GGA-PBE run on MnZnTe2 (space group R3m) (remark: not the ground state) finished: total DOS at the Fermi energy = 0.272 states/eV per atom, Fermi velocity averaged over the Fermi surface = 2.041 10⁵ m/s, spin polarisation of the electronic states near the Fermi level = -43.45 %, maximum local spin moment = 4.169 μB
DFT-LDA run on lithium gold antimonide LiAuSb (space group F-43m, cubic) finished: total DOS at the Fermi energy = 0.397 states/eV per atom, Fermi velocity averaged over the Fermi surface = 8.481 10⁵ m/s
GGA-PBEsol run on TiCoCu2 (space group P4mm), +0.5% biaxial strain in the (001) plane finished: total DOS at the Fermi energy = 0.470 states/eV per atom, Fermi velocity averaged over the Fermi surface = 3.410 10⁵ m/s, energy relative to the unstrained structure = 0.464 meV/atom, average in-plane stress (tensile positive) = 1.484 GPa
DFT-LDA run on ReWS2Se2 (space group P-6m2, hexagonal) finished: total DOS at the Fermi energy = 0.735 states/eV per atom, maximum local spin moment = 0.000 μB, spin polarisation of the electronic states near the Fermi level = -9.74 %
GGA-PBE run on tetramanganese nitride (space group Pm-3m, cubic), under biaxial strain of +2.4% in the (111) plane (remark: doubtful) finished: total DOS at the Fermi energy = 1.098 states/eV per atom, spin polarisation of the electronic states near the Fermi level = 59.67 %, maximum local spin moment = 3.250 μB; vs measured: unstrained Mn4N (Pm-3m): ordered moment = 0.9 μB (for Mn, face-centre site)
GGA-PBEsol run on manganese cobalt fluoride MnCoF4 (space group Cmmm, orthorhombic), +0.8% axial strain in the [100] direction finished: total DOS at the Fermi energy = 0.312 states/eV per atom, spin polarisation of the electronic states near the Fermi level = 100 %, maximum local spin moment = 4.481 μB, energy relative to the unstrained structure = 0.116 meV/atom, uniaxial stress σ (positive in tension) = 1.082 GPa
PBE+SOC run on intermetallic ZrTiCu2 (space group Pmma, orthorhombic) finished: total DOS at the Fermi energy = 1.045 states/eV per atom
GGA-PBEsol run on Ga2SbBi (space group R3m, rhombohedral) finished: total DOS at the Fermi energy = 0.037 states/eV per atom
PW91 run on hafnium nitride (space group P63/mmc, hexagonal), under biaxial strain of +0.5% in the (0001) plane finished: total DOS at the Fermi energy = 0.272 states/eV per atom
GGA-PBEsol run on intermetallic RhPb (space group P63/mmc, hexagonal), using the RhSn cell parameters finished: total DOS at the Fermi energy = 0.371 states/eV per atom, Fermi velocity averaged over the Fermi surface = 7.598 10⁵ m/s
r²SCAN run on ZrTiSi2 (space group Pmc21) (remark: doubtful) finished: total DOS at the Fermi energy = 0.255 states/eV per atom
GGA-PBE run on TiNbGeSi3 (space group C2), -1% uniaxial strain along [100] finished: total DOS at the Fermi energy = 0.264 states/eV per atom
DFT-LDA run on A15 Mo3Ge (space group Pm-3n, cubic) finished: total DOS at the Fermi energy = 0.404 states/eV per atom
GGA-PBEsol run on lanthanum zirconium carbide LaZrC4 (space group C2/m, monoclinic) finished: total DOS at the Fermi energy = 0.254 states/eV per atom
DFT-LDA run on WTiO4 (space group Cmmm) finished: total DOS at the Fermi energy = 0.558 states/eV per atom, Voigt–Reuss–Hill shear modulus = 114.8 GPa, Young's modulus E in the Hill approximation = 302.4 GPa
LAK run on fcc platinum finished: total DOS at the Fermi energy = 2.057 states/eV per atom, Fermi velocity averaged over the Fermi surface = 3.857 10⁵ m/s